Simulation summary

Au₄BrCl₃ [Amm2]; DFT (PBEsol); ρ 7.357 g/cm3; mean NN distance 2.356 Å; unit-cell parameter a 4.438 Å; cell parameter along the b axis 9.640 Å; avg. NN distance at the Au site (4 neighbors) 2.680 Å
Li₂HgGeS₂Te₂ [Fmm2]; DFT (r2SCAN); ρ 4.828 g/cm3; mean NN distance 2.434 Å; unit-cell parameter a 8.264 Å; cell parameter along the b axis 8.676 Å; avg. NN distance at the Li site (4 neighbors) 2.586 Å
NaKTe [F-43m]; DFT (r2SCAN); ρ 2.671 g/cm3; mean NN distance 3.371 Å; unit-cell parameter a 7.784 Å; avg. NN distance at the K site (4 neighbors) 3.371 Å
WTa₂S₂Se₄ [Cm]; r²SCAN+D3(BJ); ρ 8.262 g/cm3; mean NN distance 2.499 Å; unit-cell parameter a 16.08 Å; cell parameter along the b axis 3.357 Å; lattice parameter c 7.418 Å; β (conventional cell) 111.7 degrees
BeCdGe₂P₄ [I-4]; DFT (r2SCAN); ρ 4.077 g/cm3; mean NN distance 2.285 Å; unit-cell parameter a 5.444 Å; lattice parameter c 10.74 Å; avg. NN distance at the Ge site (4 neighbors) 2.340 Å
dicopper selenide (Cu₂Se) [P4₃2₁2]; DFT (PBEsol); ρ 7.233 g/cm3; mean NN distance 2.369 Å; unit-cell parameter a 4.259 Å; lattice parameter c 10.43 Å; avg. NN distance at the Se site (6 neighbors) 2.413 Å [measured: Cu2Se (berzelianite, Fm-3m): density = 6.835 g/cm³ (X-ray)]
Hf₂AlC [R-3m]; DFT (r2SCAN); ρ 9.943 g/cm3; mean NN distance 2.446 Å; unit-cell parameter a 3.263 Å; lattice parameter c 21.51 Å; avg. NN distance at the Al site (12 neighbors) 3.132 Å [measured: Hf2AlC (P63/mmc): density = 9.94 g/cm³ (theoretical density from lattice parameters)]
Tl₂PbI₃Cl [Cm]; DFT (PBEsol); ρ 5.862 g/cm3; mean NN distance 3.073 Å; unit-cell parameter a 16.49 Å; cell parameter along the b axis 4.581 Å; lattice parameter c 8.936 Å; β (conventional cell) 120.0 degrees
CsBeAs [P4/nmm]; DFT (r2SCAN); ρ 4.614 g/cm3; mean NN distance 2.734 Å; unit-cell parameter a 4.071 Å; lattice parameter c 9.418 Å; shortest Be–X distance (X any atom) 2.388 Å
WAlSe₃S [Amm2]; DFT (r2SCAN); ρ 6.092 g/cm3; mean NN distance 2.393 Å; unit-cell parameter a 3.529 Å; cell parameter along the b axis 8.967 Å; lattice parameter c 8.266 Å; average distance from S to its 3 nearest neighbors 2.349 Å
V₂TaWGe₈ [P-1]; DFT (r2SCAN); ρ 9.641 g/cm3; mean NN distance 2.671 Å; unit-cell parameter a 4.740 Å; cell parameter along the b axis 6.621 Å; lattice parameter c 6.659 Å; average distance from Ta to its 10 nearest neighbors 2.741 Å
SrLaAg₂Ga₂ [P-3m1], +2.4% uniaxial deformation along [11-20]; DFT (r2SCAN); ρ 6.394 g/cm3; mean NN distance 2.909 Å; shortest center-to-vertex distance in the Sr coordination polyhedron 3.430 Å